Calculated properties

At the r2SCAN level, a La4In(100) slab (I4/m) shows a γ_surf of 0.8 J/m2.
At the r2SCAN level, a CdSnSb2(102) slab (I-42d) shows a γ_surf of 0.5 J/m2.